{"compound": "SnSTe", "system": "atomically thin sheet, +0.5% biaxial strain in its plane", "method": "DFT (LDA)", "remark": "doubtful", "electronic DOS in a window of about ±0.2 eV centered on the Fermi energy [states/eV per atom]": 0.261}
{"compound": "ZrNi4Zn", "space_group": "F-43m", "method": "DFT (r2SCAN)", "electronic DOS in a window of about ±0.2 eV centered on the Fermi energy [states/eV per atom]": 0.585}
{"compound": "MnZn", "space_group": "Pm-3m", "method": "DFT (PBEsol)", "remark": "not the ground state", "electronic DOS in a window of about ±0.2 eV centered on the Fermi energy [states/eV per atom]": 0.528, "Fermi-surface average of vF [10⁵ m/s]": 3.428, "spin polarisation near the Fermi level [%]": 3.25, "maximum local spin moment [Bohr magnetons]": 3.074, "expt.": "Mn0.50Zn0.50 (alloy, β1, CsCl type, Pm-3m): ordered moment = 3.4 μB (for Mn, canted, total Mn moment, neutron diffraction)"}
{"compound": "NaSrNbBiO6", "space_group": "F-43m", "system": "on the lattice of NaBaNbBiO6", "method": "revPBE", "electronic DOS in a window of about ±0.2 eV centered on the Fermi energy [states/eV per atom]": 0.178}
{"compound": "ordered V3Sn0.5Ge0.5", "space_group": "P-6m2", "method": "DFT (PBEsol)", "electronic DOS in a window of about ±0.2 eV centered on the Fermi energy [states/eV per atom]": 1.241}
{"compound": "PdTeSe", "space_group": "P3m1", "method": "optB88-vdW", "electronic DOS in a window of about ±0.2 eV centered on the Fermi energy [states/eV per atom]": 0.453, "Fermi-surface average of vF [10⁵ m/s]": 5.860}
{"compound": "ScNbIr6B", "space_group": "F-43m", "method": "DFT (PBEsol)", "electronic DOS in a window of about ±0.2 eV centered on the Fermi energy [states/eV per atom]": 0.400}
{"compound": "HfNbO4", "space_group": "P-4m2", "system": "-3.6% uniaxial strain along [110]", "method": "revTPSS", "electronic DOS in a window of about ±0.2 eV centered on the Fermi energy [states/eV per atom]": 0.633}